{"compound": "SrAg5Zn", "space_group": "I-4m2", "method": "SCAN", "density of states within about 0.2 eV of the Fermi level [states/eV per atom]": 0.376}
{"compound": "Sn2Zn2SeTe3", "space_group": "R3m", "method": "HSE06", "density of states within about 0.2 eV of the Fermi level [states/eV per atom]": 0.038}
{"compound": "SrAuZn", "space_group": "Imma", "method": "optB86b-vdW", "density of states within about 0.2 eV of the Fermi level [states/eV per atom]": 0.614}
{"compound": "NbVWSi6", "space_group": "Fmm2", "method": "LDA", "density of states within about 0.2 eV of the Fermi level [states/eV per atom]": 0.323}
{"compound": "WPt3", "space_group": "P6_3/mmc", "method": "rev-vdW-DF2", "density of states within about 0.2 eV of the Fermi level [states/eV per atom]": 0.607}
{"compound": "Pt3In4", "space_group": "Cmmm", "method": "LDA (VWN)", "density of states within about 0.2 eV of the Fermi level [states/eV per atom]": 0.281}
{"compound": "Sn4PbGeSi2", "space_group": "Cm", "method": "HSE06", "density of states within about 0.2 eV of the Fermi level [states/eV per atom]": 0.041}
{"compound": "Ca3Zn2Ga", "space_group": "P4/mmm", "system": "+1% biaxial strain in the (100) plane", "method": "HISS", "density of states within about 0.2 eV of the Fermi level [states/eV per atom]": 0.469}
{"compound": "MgScCu2", "space_group": "Fm-3m", "system": "-2% biaxial strain in the (111) plane", "method": "OFR2", "density of states within about 0.2 eV of the Fermi level [states/eV per atom]": 0.643, "mean Fermi velocity [10⁵ m/s]": 5.121, "energy relative to the unstrained cell [meV/atom]": 8.746, "mean in-plane stress, positive in tension [GPa]": -4.061}
{"compound": "RuIrCu", "space_group": "P4/nmm", "method": "OFR2", "density of states within about 0.2 eV of the Fermi level [states/eV per atom]": 0.766}
{"compound": "Ta4WRu", "space_group": "P4/mmm", "method": "HSE06", "density of states within about 0.2 eV of the Fermi level [states/eV per atom]": 0.386}
{"compound": "Co2PtPdSi2", "space_group": "P4mm", "system": "+2.25% uniaxial strain along [110], other dimensions held", "method": "SCAN", "density of states within about 0.2 eV of the Fermi level [states/eV per atom]": 0.677}
{"compound": "In3GaBi4", "space_group": "I-42m", "method": "r2SCAN+D3(BJ)-ATM", "density of states within about 0.2 eV of the Fermi level [states/eV per atom]": 0.049}
{"compound": "TaRh2", "space_group": "Cmmm", "system": "+0.8% biaxial strain in the (001) plane", "method": "HSEsol+SOC", "density of states within about 0.2 eV of the Fermi level [states/eV per atom]": 0.301, "energy relative to the unstrained cell [meV/atom]": 2.586, "mean in-plane stress, positive in tension [GPa]": 3.556}
{"compound": "Ni2CuIn", "space_group": "P4/mmm", "method": "r2SCAN+rVV10", "density of states within about 0.2 eV of the Fermi level [states/eV per atom]": 0.333, "mean Fermi velocity [10⁵ m/s]": 4.592}
{"compound": "Cd4SnSe5", "space_group": "I4/mmm", "method": "mBEEF", "density of states within about 0.2 eV of the Fermi level [states/eV per atom]": 0.134}
{"compound": "YHfN", "space_group": "P-6m2", "method": "LDA (VWN)", "density of states within about 0.2 eV of the Fermi level [states/eV per atom]": 0.438}
{"compound": "PdAuO2", "space_group": "C2/m", "method": "r2SCAN", "density of states within about 0.2 eV of the Fermi level [states/eV per atom]": 0.178}
{"compound": "Mo3Cu", "space_group": "P2/m", "method": "WC", "density of states within about 0.2 eV of the Fermi level [states/eV per atom]": 0.773, "mean Fermi velocity [10⁵ m/s]": 4.029}
{"compound": "Ba2AgCu", "space_group": "R3m", "system": "-2% biaxial strain in the (11-20) plane", "method": "PBEsol+D3(BJ)", "density of states within about 0.2 eV of the Fermi level [states/eV per atom]": 0.683, "mean Fermi velocity [10⁵ m/s]": 3.671}
{"compound": "Lu2CrAuC", "space_group": "P4/mmm", "system": "at 4 GPa", "method": "PBEsol", "density of states within about 0.2 eV of the Fermi level [states/eV per atom]": 0.497, "spin polarisation near the Fermi level [%]": 16.25}
{"compound": "RuCo2Ga3", "space_group": "P4/mmm", "method": "AM05", "density of states within about 0.2 eV of the Fermi level [states/eV per atom]": 0.497}
{"compound": "InSc2Zr", "space_group": "P4/mmm", "method": "r2SCAN", "density of states within about 0.2 eV of the Fermi level [states/eV per atom]": 0.862, "mean Fermi velocity [10⁵ m/s]": 3.212, "Drude plasma energy (mean over directions) [eV]": 3.767, "Drude plasma energy (in the basal plane) [eV]": 4.273, "Drude plasma energy (along c) [eV]": 2.460, "resistivity times mean free path, ρλ (mean over directions) [10⁻¹⁶ Ω m²]": 13.87}
{"compound": "PbTe2", "space_group": "I4/mcm", "method": "AM05", "density of states within about 0.2 eV of the Fermi level [states/eV per atom]": 0.166}
{"compound": "Ba2ZnIn3", "space_group": "Cm", "method": "PBEsol", "density of states within about 0.2 eV of the Fermi level [states/eV per atom]": 0.536, "shear modulus (Hill average) [GPa]": 22.55, "Young's modulus (Hill average) [GPa]": 55.71, "Drude plasma energy (mean over directions) [eV]": 2.991, "resistivity times mean free path, ρλ (mean over directions) [10⁻¹⁶ Ω m²]": 26.41, "Poisson's ratio (Hill average)": 0.235}
{"compound": "PtAu2", "space_group": "C2/m", "system": "-2.4% uniaxial strain along [100]", "method": "r2SCAN", "density of states within about 0.2 eV of the Fermi level [states/eV per atom]": 0.492, "uniaxial stress, positive in tension [GPa]": -0.198}
{"compound": "ZnAu2Al", "space_group": "P4/mmm", "method": "r2SCAN+SOC", "density of states within about 0.2 eV of the Fermi level [states/eV per atom]": 0.220, "mean Fermi velocity [10⁵ m/s]": 12.23}
{"compound": "HfMoGe4", "space_group": "C2/m", "method": "LDA", "density of states within about 0.2 eV of the Fermi level [states/eV per atom]": 0.317}
{"compound": "TaRhPtCu", "space_group": "F-43m", "method": "HISS", "density of states within about 0.2 eV of the Fermi level [states/eV per atom]": 0.532, "mean Fermi velocity [10⁵ m/s]": 5.068}
{"compound": "Ag6Al", "space_group": "C2/m", "method": "rev-vdW-DF2", "density of states within about 0.2 eV of the Fermi level [states/eV per atom]": 0.286}
{"compound": "Mg3AlN3", "space_group": "P4/mmm", "method": "TPSS", "density of states within about 0.2 eV of the Fermi level [states/eV per atom]": 0.392}
{"compound": "B2 PdCu", "space_group": "Pm-3m", "method": "LDA", "density of states within about 0.2 eV of the Fermi level [states/eV per atom]": 0.992, "mean Fermi velocity [10⁵ m/s]": 3.095}